First-principles data

r²SCAN run on BaZrTeO6 in #149 finished: magnetization M = 0.00 μB/atom
r²SCAN run on HfGa8C7 in #166 finished: formation energy = 0.26 eV/atom